Formula	Space group	System	expt.	Functional	Remark	Magnetic moment [μB/atom]
LaYV2O6	P-3m1	-	-	r2SCAN meta-GGA	-	0.4
rutile VO2	P42/mnm	-	-	DFT (PBE)	-	0.3
RuCoPtAg	Pmmm, orthorhombic	-	-	r2SCAN meta-GGA	-	1.2
FeTaTe4	P2/m, monoclinic	-	-	DFT (PBE)	-	0.1
LiPt2CuO6	R32, rhombohedral	-	-	PBE+U	-	0.0
CaCo4O8	R-3m, rhombohedral	-	-	DFT (PBE)	-	0.2
Ti2MnOs	Fm-3m, cubic	-	-	revPBE	-	0.1
Cu3ZnF8	Cmmm, orthorhombic	-	-	revPBE	-	0.2
SrCaCr2O5	Pmmm	-	-	r²SCAN+rVV10	not the ground state	0.6
H2MnFeO4	Pmc21	at 4 GPa	-	SCAN	-	0.1
α-Co	-	-	saturation moment per atom 1.72 μB (extrapolated to 0 K)	DFT (PBE)	-	1.6
Pb2Ir2O5	P4/mmm, tetragonal	-	-	DFT (PBE)	-	0.1
Mn3Co3GaGe	P4mm	-1% uniaxial strain along [001]	-	DFT (PBEsol)	-	1.2
BaSrRu2O6	Pmma, orthorhombic	Pmma atomic arrangement with 33% mixed pairs	-	DFT (PBEsol)	-	0.3
Ni3Bi2PtO8	P-1	-	-	PBE+U	-	0.1
TiNbO4	I-4m2, tetragonal	-	-	DFT (PBEsol)	-	0.1
Lu2Cr2O7	I41/amd	-	-	PBE+U	-	0.0
TiVO4	I-4m2, tetragonal	pressurized to 4 GPa	-	DFT-LDA	-	0.1
FePtPdNi	Pmmm, orthorhombic	-3.6% biaxial strain in (001), no Poisson relaxation	-	DFT (PBE)	-	1.1
MnFe3	P2/m, monoclinic	-	-	DFT (PBEsol)	-	1.7
RhPt2Pd2Au3	P2/m, monoclinic	-	-	DFT (PBE)	doubtful: the k-mesh, or the interpolation on it, may be too coarse	0.1
Gd2Rh12As7	P-3, trigonal	-	-	PBE+U	-	0.7
layered Li2MnO3	-	(001) plane strained biaxially by +1.5%	-	DFT-LDA	-	0.0
BaCaMn2O6	P-6m2	-	-	DFT (PBE)	-	0.6
CdNiCl4	C2/m, monoclinic	-2.4% uniaxial strain parallel to [010]	-	r²SCAN+rVV10	-	0.3
FeNiO2	P4/mmm	-	-	r2SCAN meta-GGA	-	1.5
RbK2Mn2F7	I4/mmm, tetragonal	(001) plane strained biaxially by +0.5%	-	PBE0	not the ground state	0.8
Fe3Mn6GeSi2	P-3m1	-	-	WC	-	0.5
NiPt3Pd2Au2	Fmm2, orthorhombic	-	-	DFT (PBE)	-	0.2
MnO2	P4_2nm, tetragonal	uniaxial [110] strain of +1%, laterally clamped	-	mBJ	-	0.0
YTiFe2Co2	Imm2	-	-	DFT (PBE)	doubtful	0.8
PtPdNi2	C2/m	-	-	LAK	-	0.6